{"formula": "the intermediate in the aqueous cleavage of the Si-H bond of Si-H on the dimer of a nine-atom cage cut from Si(100) and capped with H (a cluster model of silicon) by HF2⁻ with NH4⁺", "case": "3 further explicit waters, etchant at 1 mol/L, its parts already together, associative path; at this point: adduct", "xc": "B3LYP-D4/C-PCM", "d(Si–H) for the bond to the leaving group [Å]": 1.487, "interatomic distance between Si and F in the new bond [Å]": 2.017, "angle of the new bond relative to the bond to the leaving group [degrees]": 84}
{"formula": "intermediate of the gas-phase oxidative addition Ir(EtCp)(CO) + SiH2Cl2 → IrH(SiHCl2)(EtCp)(CO)", "case": "spin triplet, original bonds retained alongside the new ones", "xc": "ωB97X-D3(BJ)", "Si–H separation for the bond that undergoes scission in the reaction [Å]": 1.61, "Mayer bond order (MBO) of the Si–H bond cleaved during the reaction": 0.67, "Ir-Si internuclear distance for the bond formed in going from reactants to products [Å]": 2.36, "bond order (Mayer) of the Ir–Si bond formed on going from reactants to products": 0.69, "Ir-H internuclear distance for the bond formed in going from reactants to products [Å]": 2.07, "bond order (Mayer) of the Ir–H bond formed on going from reactants to products": 0.18}
{"formula": "insertion reaction SiH3N(CH3)2 + GeH2 → CH3N(CH3)SiH2GeH3 in the gas phase", "xc": "ωB97X-D3(BJ)", "r(Si–H) of the reacting bond in the first reactant [Å]": 1.49, "Mayer bond order (MBO) of the reactive Si–H bond in the first reactant": 0.95, "Hirshfeld charge q_Si in reactant 1 [e]": 0.34}
{"formula": "gas-phase ligand-exchange reaction WH2Cl3 + SiH4 → WH3Cl2 + SiH3Cl", "xc": "ωB97X-D3(BJ)", "r(Si-H) for the reacting bond of reactant 2 [Å]": 1.48, "second-reactant Mayer bond order for the Si–H bond that undergoes reaction": 0.96, "charge on the silicon centre in the second reactant by Hirshfeld partitioning [e]": 0.29}